Crystal & Case & Theory & Remark & Enthalpy of activation at 298 K (doublet pathway, from separated reactants) [kJ/mol] \\
\hline
the gas-phase abstraction Rh(EtCp)(chd) + Br → Rh(cyclo[C(CHCH3)CHCHCHCH])(chd) + HBr & chd: 1,3-cyclohexadiene & r²SCAN-D4//ωB97X-D3(BJ) & the same calculation in ωB97M-V missed its lab check on activation energies; the saddle lies below the separated products & -62.4 \\